According to r2SCAN+D3(BJ), ordered TiS2Br1.5Cl0.5 (No. 1) has a lowest zone-center optical phonon frequency (negative if imaginary) of 78.42 cm^-1. At the HSE06+D3 level, orthorhombic Sb2Se3 (No. 62) (uniaxial [001] strain of -1%) shows a lowest zone-center optical phonon frequency (negative if imaginary) of 14.30 cm^-1. At the r²SCAN level, CaLaNi2Si4 (No. 38) ((100)-plane biaxial strain: +2%) shows a lowest zone-center optical phonon frequency (negative if imaginary) of 101.1 cm^-1. At the r²SCAN level, K2CdSnO4 (I-4) shows a lowest zone-center optical phonon frequency (negative if imaginary) of 85.70 cm^-1, a mean electronic dielectric constant ε_∞ of 3.265, a directionally averaged long-wavelength refractive index of 1.807 and a linear birefringence (e-ray index minus o-ray index) of -0.025. At the r²SCAN level, CaCoSn (No. 129) shows a lowest zone-center optical phonon frequency (negative if imaginary) of 78.37 cm^-1. According to PBEsol, YCo2NiB (P4/mmm) (on the lattice of YRh2NiB) has a lowest zone-center optical phonon frequency (negative if imaginary) of 36.90 cm^-1. At the r²SCAN level, Cu2ZnSnSeTe3 (Cm) (+1% biaxial strain in the (001) plane) shows a lowest zone-center optical phonon frequency (negative if imaginary) of 53.91 cm^-1. According to HSE06, Hf2IrAg (No. 123) has a lowest zone-center optical phonon frequency (negative if imaginary) of -61.64 cm^-1. At the HSE06 level, Al7As5Sb2 (No. 160) (pressure: 6 GPa) shows a lowest zone-center optical phonon frequency (negative if imaginary) of 34.03 cm^-1. At the r²SCAN level, AlBN2 (R3m) (-0.75% uniaxial strain along [0001]) shows a lowest zone-center optical phonon frequency (negative if imaginary) of 167.5 cm^-1, an average κ_L at 300 K of 33.01 W/m·K, a κ_L perpendicular to c at 300 K of 33.65 W/m·K and a Tr(κ_L)/3 at 300 K with zero isotopic mass variance of 33.55 W/m·K. At the PBEsol level, Cu2ZrS3 (C2/m) shows a lowest zone-center optical phonon frequency (negative if imaginary) of 24.34 cm^-1. According to SG4, K3SeO4H (P-43m) has a lowest zone-center optical phonon frequency (negative if imaginary) of 74.99 cm^-1, a mean electronic dielectric constant ε_∞ of 2.551, a directionally averaged long-wavelength refractive index of 1.597 and a linear birefringence (e-ray index minus o-ray index) of 0.000.